First-principles data

SCAN+rVV10 run on rhombohedral intermetallic Co2NiAl5 in R-3m, rhombohedral finished: density of states within about 0.4 eV of the Fermi level = 0.524 states/eV per atom, spin polarisation near the Fermi level = -33.39 %, largest spin moment on one atom = 1.732 μB
GW (G₀W₀@r²SCAN) run on hexagonal magnesium boronitride, substitutional antimony on the boron site (Sb_B), 1/6 substitution finished: calculated widest gap near the Fermi level = 2.353 eV, calculated gap between filled and empty levels = 2.353 eV